- RhSiY in P4/nmm, tetragonal: optPBE-vdW volume 19 Å³/atom
- CaNi<sub>3</sub>Zn<sub>2</sub> in P6/mmm, hexagonal, keeping the CaNi<sub>3</sub>Al<sub>2</sub> lattice: DFT-r2SCAN net moment 0.0 μB/atom
- KIn2Br3 in Immm: DFT-PBEsol mean electronic relative permittivity 5.042, long-wavelength refractive index (mean over directions) 2.245
- AuSn<sub>2</sub> in C2/m, monoclinic: DFT-PBEsol mean distance from the Au site to its 10 nearest neighbours 3.024 Å
- MoRh<sub>6</sub>Sn in P4/mmm, tetragonal: DFT-HSE06 calculated band gap 0.0 eV
- Cl<sub>6</sub>KRe in R-3, rhombohedral: DFT-r2SCAN (remark: without LO-TO splitting) top optical phonon 374 cm-1
- NaSbTe<sub>2</sub> in R-3m, rhombohedral: DFT-PBEsol volume 31 Å³/atom
- Ru2N in P63/mmc: DFT-r2SCAN density 10.89 g/cm³, mean distance to the nearest neighbour 2.109 Å, lattice constant a 2.743 Å, lattice constant c 10.12 Å, mean distance from the Ru site to its 3 nearest neighbours 2.109 Å
- HNaSeZn in R-3m, rhombohedral, (11-20)-plane biaxial strain: +0.75%: r2SCAN+SOC volume 18 Å³/atom
- ordered In<sub>0.25</sub>Ga<sub>0.25</sub>Al<sub>0.5</sub>P in P-42m, tetragonal, uniaxial strain ε = +0.8% along [001]: GFN1-xTB (tight binding) volume 23 Å³/atom
- BrClGaI in P2<sub>1</sub>/m, monoclinic: HSE06+D3 density 3.216 g/cm³, mean distance to the nearest neighbour 2.239 Å, lattice constant a 6.911 Å, lattice constant b 7.224 Å, lattice constant c 7.322 Å, β of the conventional cell 118.2 °
- VW3 in P4/mmm: DFT-r2SCAN resistivity times mean free path, ρλ (in the basal plane) 10.76 10⁻¹⁶ Ω m², resistivity times mean free path, ρλ (along c) 10.19 10⁻¹⁶ Ω m², energy relative to the Fm-3m structure 12.06 meV/atom
- alpha-PtTi, +3.38% [100]/[010] shear strain: MEAM (force field) lowest optical phonon at the zone centre (negative if imaginary) 96.44 cm⁻¹
- ordered CaSn<sub>0.5</sub>Ge<sub>0.5</sub>Se<sub>2</sub> in P2/m, monoclinic, (001)-plane biaxial strain: -2.25%: DFT-HSE06 (remark: without LO-TO splitting) top optical phonon 228 cm-1
- K2NiF4-type Ca2SiO4 in I4/mmm, +4.5% shear strain between [001] and [100]: rigid-ion Morse (force field) energy relative to the unstrained cell 5.605 meV/atom, shear stress 3.624 GPa
- Al<sub>3</sub>As<sub>2</sub>P in P6<sub>3</sub>mc, hexagonal, uniaxial strain ε = -2% along [1-100]: DFT-r2SCAN (remark: without LO-TO splitting) top optical phonon 462 cm-1
- Pd<sub>2</sub>Pt in Cmcm, orthorhombic, uniaxially strained by -4.5% along [001], zero transverse strain: DFT-r2SCAN calculated band gap 0.0 eV
- Sr2CuZn in R3m: HSE06+D3(BJ) volume 31 Å³/atom
- CaCuGa<sub>6</sub> in P4/mmm, tetragonal: DFT-r2SCAN volume 18 Å³/atom
- ordered Mo<sub>1.5</sub>W<sub>0.5</sub>IrCu in C222, orthorhombic: DFT-HSE06 density of states within about 0.4 eV of the Fermi level 0.676 states/eV per atom, highest zone-centre vibration of the computed cell 239.2 cm⁻¹, energy of mixing from W2IrCu and Mo2IrCu in the I4/mmm structure -4.964 meV/atom
- RbKPdC2 in P3m1: DFT-HSE06 calculated band gap 2.4 eV
- ordered Mg<sub>2</sub>Sn<sub>0.5</sub>Ge<sub>0.5</sub>O<sub>4</sub> in F-43m, cubic: rigid-ion Morse (force field) longitudinal speed of sound in a polycrystal 7.244 km/s, transverse speed of sound in a polycrystal 3.722 km/s, elastic Debye temperature 557.5 K
- Ag2ZnSiS2Se2 in Fmm2: DFT-r2SCAN density 4.921 g/cm³, mean distance to the nearest neighbour 2.311 Å, lattice constant a 7.535 Å, lattice constant b 7.776 Å, lattice constant c 12.24 Å, mean distance from Se to its 4 nearest neighbours 2.516 Å
- AuLaSi in P6<sub>3</sub>mc, hexagonal: MACE-MPA-0 (machine-learned potential) (remark: doubtful) lowest optical phonon at the zone centre (negative if imaginary) 34.60 cm⁻¹